Calculated properties

When O6PtSr2Te (space group I4/m) is calculated with PW91+U (remark: doubtful: the gap is so narrow that the bands may be inverted), the hole mass (harmonic mean over directions) is 0.051 m_e.